arsenopyrite-type RuSbTe by r2SCAN's bands fitted to HSE06's (with spin-orbit coupling) => E_CBM − E_VBM of the bands used (HSE06+SOC) 1.44 eV